When SrPdZnSi<sub>2</sub> in I-4m2 is calculated with r2SCAN meta-GGA, the field gradient Vzz (Si) is 1.02 ×10²¹ V/m² and the field gradient's asymmetry (Si) is 0.05. We ran r2SCAN meta-GGA on Y<sub>7</sub>Co<sub>6</sub>Sn<sub>23</sub> in P-3m1 and found that its field gradient Vzz (Co) is 1.86 ×10²¹ V/m², its field gradient's asymmetry (Co) is 0.96, its quadrupole coupling size (Co) is 18.9 MHz and its highest NQR line (Co) is 3.65 MHz. We ran r2SCAN meta-GGA on Tl2GeF6 in P-3m1 and found that its field gradient Vzz (F) is 13.1 ×10²¹ V/m² and its field gradient's asymmetry (F) is 0.13. We ran r2SCAN meta-GGA on NaInTa(PO4)3 in R3c and found that its field gradient Vzz (Na) is -0.70 ×10²¹ V/m², its field gradient's asymmetry (Na) is 0.00, its quadrupole coupling size (Na) is 1.76 MHz, its highest NQR line (Na) is 0.879 MHz, its field gradient Vzz (In) is 2.69 ×10²¹ V/m² and its field gradient's asymmetry (In) is 0.00. When VRh6Pt5 in Cmmm is calculated with r2SCAN meta-GGA, the field gradient Vzz (V) is -0.52 ×10²¹ V/m², the field gradient's asymmetry (V) is 0.65, the quadrupole coupling size (V) is 0.658 MHz and the highest NQR line (V) is 0.135 MHz. We ran r2SCAN+U on Ba<sub>2</sub>PuAmO<sub>6</sub> in Immm and found that its field gradient Vzz (Ba) is 0.41 ×10²¹ V/m², its field gradient's asymmetry (Ba) is 0.29, its quadrupole coupling size (Ba) is 2.37 MHz and its highest NQR line (Ba) is 1.20 MHz. We ran r2SCAN+rVV10 on Tl<sub>8</sub>Se<sub>3</sub>Br<sub>2</sub> in C2/m and found that its field gradient Vzz (Br) is 4.18 ×10²¹ V/m², its field gradient's asymmetry (Br) is 0.72, its quadrupole coupling size (Br) is 31.2 MHz and its highest NQR line (Br) is 16.9 MHz. When AgSbS in Pnma is calculated with r2SCAN+rVV10, the field gradient Vzz (Ag) is 7.97 ×10²¹ V/m², the field gradient's asymmetry (Ag) is 0.17, the field gradient Vzz (Sb) is 21.3 ×10²¹ V/m², the field gradient's asymmetry (Sb) is 0.92, the quadrupole coupling size (Sb) is 280 MHz and the highest NQR line (Sb) is 75.1 MHz. We ran r2SCAN meta-GGA on RuCuGa2 in Cmme and found that its field gradient Vzz (Ru) is -7.70 ×10²¹ V/m², its field gradient's asymmetry (Ru) is 0.18, its quadrupole coupling size (Ru) is 85.7 MHz, its highest NQR line (Ru) is 25.5 MHz, its field gradient Vzz (Cu) is 1.89 ×10²¹ V/m² and its field gradient's asymmetry (Cu) is 0.20. We ran r2SCAN+U on Ni-diopside (CaNiSi<sub>2</sub>O<sub>6</sub>) and found that its field gradient Vzz (Ca) is 4.05 ×10²¹ V/m², its field gradient's asymmetry (Ca) is 0.73, its quadrupole coupling size (Ca) is 3.99 MHz, its highest NQR line (Ca) is 0.807 MHz, its field gradient Vzz (Ni) is -0.87 ×10²¹ V/m² and its field gradient's asymmetry (Ni) is 0.11. We ran r2SCAN+U on KTlPuBr<sub>6</sub> in P-31c and found that its field gradient Vzz (K) is 0.58 ×10²¹ V/m², its field gradient's asymmetry (K) is 0.00, its quadrupole coupling size (K) is 0.848 MHz, its highest NQR line (K) is 0.424 MHz, its field gradient Vzz (Tl) is 3.14 ×10²¹ V/m² and its field gradient's asymmetry (Tl) is 0.00. When Tl<sub>2</sub>HfBr<sub>4</sub>F<sub>2</sub> in C2/m is calculated with r2SCAN+rVV10, the field gradient Vzz (Br) is 13.6 ×10²¹ V/m², the field gradient's asymmetry (Br) is 0.88, the quadrupole coupling size (Br) is 101 MHz, the highest NQR line (Br) is 56.8 MHz, the field gradient Vzz (F) is 2.34 ×10²¹ V/m² and the field gradient's asymmetry (F) is 0.36. We ran r2SCAN meta-GGA on KThP<sub>3</sub>O<sub>10</sub> in P2<sub>1</sub>2<sub>1</sub>2<sub>1</sub> and found that its field gradient Vzz (K) is -1.83 ×10²¹ V/m², its field gradient's asymmetry (K) is 0.69, its quadrupole coupling size (K) is 2.67 MHz, its highest NQR line (K) is 1.44 MHz, its field gradient Vzz (Th) is -21.1 ×10²¹ V/m² and its field gradient's asymmetry (Th) is 0.96. We ran r2SCAN+rVV10 on BaSn<sub>2</sub>Sb<sub>2</sub> in R-3m and found that its field gradient Vzz (Ba) is -0.62 ×10²¹ V/m², its field gradient's asymmetry (Ba) is 0.00, its quadrupole coupling size (Ba) is 3.53 MHz, its highest NQR line (Ba) is 1.76 MHz, its field gradient Vzz (Sn) is -3.74 ×10²¹ V/m² and its field gradient's asymmetry (Sn) is 0.00. When Ag3S2Br2 in C2/m is calculated with r2SCAN meta-GGA, the field gradient Vzz (S) is 18.6 ×10²¹ V/m², the field gradient's asymmetry (S) is 0.38, the quadrupole coupling size (S) is 31.3 MHz, the highest NQR line (S) is 16.0 MHz, the field gradient Vzz (Br) is -7.13 ×10²¹ V/m² and the field gradient's asymmetry (Br) is 0.15. We ran r2SCAN+rVV10 on Sr<sub>2</sub>RhAs in Amm2 and found that its field gradient Vzz (Rh) is -15.8 ×10²¹ V/m², its field gradient's asymmetry (Rh) is 0.03, its field gradient Vzz (As) is -3.43 ×10²¹ V/m², its field gradient's asymmetry (As) is 0.57, its quadrupole coupling size (As) is 25.8 MHz and its highest NQR line (As) is 13.6 MHz. When Ta4FeNi in P4/mcc is calculated with r2SCAN meta-GGA, the field gradient Vzz (Ni) is 3.52 ×10²¹ V/m², the field gradient's asymmetry (Ni) is 0.00, the quadrupole coupling size (Ni) is 13.8 MHz and the highest NQR line (Ni) is 6.89 MHz. When La<sub>2</sub>MgCoAl in P4/mmm is calculated with r2SCAN meta-GGA, the field gradient Vzz (La) is -6.57 ×10²¹ V/m², the field gradient's asymmetry (La) is 0.88, the quadrupole coupling size (La) is 32.7 MHz, the highest NQR line (La) is 6.43 MHz, the field gradient Vzz (Mg) is -0.87 ×10²¹ V/m² and the field gradient's asymmetry (Mg) is 0.00. We ran r2SCAN meta-GGA on NbRhIrIn in I-4m2 and found that its field gradient Vzz (Nb) is -1.13 ×10²¹ V/m², its field gradient's asymmetry (Nb) is 0.00, its quadrupole coupling size (Nb) is 8.75 MHz, its highest NQR line (Nb) is 1.46 MHz, its field gradient Vzz (Rh) is -3.54 ×10²¹ V/m² and its field gradient's asymmetry (Rh) is 0.00. When Al<sub>2</sub>CTe in I-42d is calculated with r2SCAN meta-GGA, the field gradient Vzz (Al) is -6.86 ×10²¹ V/m², the field gradient's asymmetry (Al) is 0.37, the quadrupole coupling size (Al) is 24.3 MHz, the highest NQR line (Al) is 7.11 MHz, the field gradient Vzz (C) is 0.48 ×10²¹ V/m² and the field gradient's asymmetry (C) is 0.00. We ran r2SCAN meta-GGA on BaCu<sub>4</sub>S<sub>3</sub> in Pnma and found that its field gradient Vzz (Ba) is -3.16 ×10²¹ V/m², its field gradient's asymmetry (Ba) is 0.14, its quadrupole coupling size (Ba) is 18.0 MHz and its highest NQR line (Ba) is 9.05 MHz. We ran r2SCAN meta-GGA on CaMn<sub>4</sub>S<sub>8</sub> in R-3m and found that its field gradient Vzz (Ca) is 0.71 ×10²¹ V/m², its field gradient's asymmetry (Ca) is 0.00, its quadrupole coupling size (Ca) is 0.702 MHz and its highest NQR line (Ca) is 0.150 MHz. We ran r2SCAN+U on quadruple perovskite LaMn<sub>3</sub>Cr<sub>4</sub>O<sub>12</sub> and found that its field gradient Vzz (La) is 0.00 ×10²¹ V/m², its field gradient Vzz (Mn) is 9.41 ×10²¹ V/m², its field gradient's asymmetry (Mn) is 0.26, its quadrupole coupling size (Mn) is 75.1 MHz, its highest NQR line (Mn) is 22.2 MHz and its field gradient Vzz (Cr) is -0.125 ×10²¹ V/m². When 2-MnP<sub>4</sub> in P-1 is calculated with r2SCAN meta-GGA, the field gradient Vzz (Mn) is -4.41 ×10²¹ V/m², the field gradient's asymmetry (Mn) is 0.83, the quadrupole coupling size (Mn) is 35.2 MHz and the highest NQR line (Mn) is 9.57 MHz. We ran r2SCAN+rVV10 on CsNpTeSe in R3m and found that its field gradient Vzz (Cs) is -10.9 ×10²¹ V/m², its field gradient's asymmetry (Cs) is 0.01, its quadrupole coupling size (Cs) is 0.907 MHz, its highest NQR line (Cs) is 0.194 MHz, its field gradient Vzz (Te) is 2.47 ×10²¹ V/m² and its field gradient's asymmetry (Te) is 0.43. When NbWMo in I4mm is calculated with r2SCAN meta-GGA, the field gradient Vzz (Mo) is 0.29 ×10²¹ V/m², the field gradient's asymmetry (Mo) is 0.00, the quadrupole coupling size (Mo) is 0.156 MHz and the highest NQR line (Mo) is 0.047 MHz. When SrIr<sub>2</sub>Ga<sub>9</sub> in P6/mmm is calculated with r2SCAN meta-GGA, the field gradient Vzz (Sr) is -1.17 ×10²¹ V/m², the field gradient's asymmetry (Sr) is 0.00, the quadrupole coupling size (Sr) is 8.59 MHz and the highest NQR line (Sr) is 1.43 MHz. We ran r2SCAN+U+rVV10 on TlAuVCl<sub>6</sub> in P1 and found that its field gradient Vzz (Tl) is 10.8 ×10²¹ V/m², its field gradient's asymmetry (Tl) is 0.60, its field gradient Vzz (V) is 3.73 ×10²¹ V/m², its field gradient's asymmetry (V) is 0.27, its quadrupole coupling size (V) is 4.69 MHz and its highest NQR line (V) is 0.997 MHz. We ran r2SCAN meta-GGA on Mg2SmH7 in No. 92 and found that its field gradient Vzz (Mg) is 0.38 ×10²¹ V/m², its field gradient's asymmetry (Mg) is 0.95, its quadrupole coupling size (Mg) is 1.81 MHz and its highest NQR line (Mg) is 0.482 MHz. When rhombohedral Sb2Se3 in R-3m is calculated with r2SCAN+rVV10, the field gradient Vzz (Sb) is -0.90 ×10²¹ V/m², the field gradient's asymmetry (Sb) is 0.00, the quadrupole coupling size (Sb) is 11.8 MHz and the highest NQR line (Sb) is 3.54 MHz. When ZrMnCuSi<sub>2</sub> in I-4m2 is calculated with r2SCAN meta-GGA, the field gradient Vzz (Zr) is -0.60 ×10²¹ V/m², the field gradient's asymmetry (Zr) is 0.32, the quadrupole coupling size (Zr) is 2.54 MHz, the highest NQR line (Zr) is 0.748 MHz, the field gradient Vzz (Mn) is -4.14 ×10²¹ V/m² and the field gradient's asymmetry (Mn) is 0.48. We ran r2SCAN meta-GGA on HfRh<sub>5</sub>Zn<sub>2</sub> in I4/mmm and found that its field gradient Vzz (Hf) is -0.69 ×10²¹ V/m², its field gradient's asymmetry (Hf) is 0.00, its quadrupole coupling size (Hf) is 56.4 MHz, its highest NQR line (Hf) is 12.1 MHz, its field gradient Vzz (Zn) is -0.67 ×10²¹ V/m² and its field gradient's asymmetry (Zn) is 0.00.